| crystal | symmetry | system | method | remark | Ta-rich equilibrium activation enthalpy of diffusion via V_Ta, with its most stable site as the zero of energy [eV] | equilibrium activation energy for diffusion by the Ta vacancy mechanism, relative to its most stable site (N-rich limit) [eV] |
|---|---|---|---|---|---|---|
| TaN | P6̄m2 | solute Cd atoms, rich limits set by the pure elements or spontaneous vacancies, ignoring other compounds | optB86b-vdW on r2SCAN geometries | the same calculation in r2SCAN missed its lab check; a structure wasn't relaxed in its final electronic state | 6.50 | 3.83 |